Calculations on In$_2$Ga$_2$PSb$_3$ [Cm] with GGA-PBE (remark: doubtful: it includes the strain energy of another functional's geometry) yield an energy of mixing ΔE$_{mix}$ (reference states: In$_4$PSb$_3$ and Ga$_4$PSb$_3$, both in space group Cm) of 22.57 meV per atom.